Calculated properties

Calculations on a gallium-on-arsenic antisite ($\mathrm{Ga_{As}}$) in ZB GaAs (charge -1, spin 1/2, about C3v symmetry, nucleus: As with 4 Ga at 2.45 to 2.46 Å, 4.1 Å from the atom with the most spin, mean of 3 alike) with r2SCAN on HSE06 geometries yield a ⁷⁵As nuclear quadrupole coupling constant of 15.3 MHz and a spin-up minus spin-down electron count in the atom's Voronoi cell of 0.044 electrons.